First-principles data

formula, system, method, remark, result
gas-phase dissociative electron attachment e⁻ + HfCpMe3 → HfCpMe2 + CH3⁻, -, PBE0-D3(BJ)//ωB97X-D3(BJ), not checked against measurements, thermochemical threshold energy at 0 K 3.35 eV
bare tungsten(110), "reaction Ru(EtCp)2 → Ru(EtCp)* + EtCp* (Ru(EtCp)2 = bis(ethylcyclopentadienyl)ruthenium) at a full inhibitor layer of butanethiol (bound by BuSH → C4H9* + S* + ½ H2; 2.7 per nm²), cell footprint 1.48 nm²", rev-vdW-DF2//r²SCAN+rVV10, "not checked against measurements; a structure isn't fully relaxed; from a constrained structure, not a true saddle; the inhibitors move aside, over an unknown barrier", "transition-state energy (relative to the separated reactants) 3.38 eV; activation barrier (from the adsorbed state) 4.20 eV; shift of the transition-state energy by the inhibitor (inhibited less uninhibited surface, each at its best site) 6.27 eV"
polar orthorhombic (Pca21) HfO2 with uncompensated vacancies on 1.56% of the O sites, "(111) film at +2% biaxial strain, Hf32O63 cell, uniform polarization reversal with the polar and spacer layers swapping roles", HSE06 on r²SCAN+rVV10 geometries, "not checked against measurements; may be too low, as this method's own top may lie elsewhere; another path to the same state is lower", switching barrier 40.1 meV per formula unit
perovskite-type BaTiO3, "biaxially strained (001) film, ε = 0%, space group R3m, pseudo-cubic frame with a ≤ b", r²SCAN+rVV10, not checked against measurements, lattice constant a 4.006 Å; lattice constant b 4.006 Å; lattice constant c 4.006 Å; volume per formula unit 64.28 Å³; mean bond angle at the anions that join octahedra 172.2 degrees; largest deviation of a cell angle from 90° 0.2 degrees